First-principles data

am-InGaZnO4, Ga atom (bonded to 4 O; 3.94 Å from the defect) at interstitial H (charge -1; as H on metal; nearest metals Ga at 1.8 Å, In at 2.0 Å, Ga at 2.9 Å, In at 2.9 Å and In at 3.0 Å) by r2SCAN (remark: such values missed their lab check; a learned potential made the glass; usually not the lowest form at this charge) => ⁷¹Ga quadrupole coupling C_Q (eQV_zz/h) -27.3 MHz, electric field gradient asymmetry parameter 0.58